The (100) face of Ca1 N2 Ti1 (space group Pmmn, orthorhombic) (5.4-Å-thick slab) was studied in DFT-LDA, where its ionization potential (IP) equals 3.95 eV.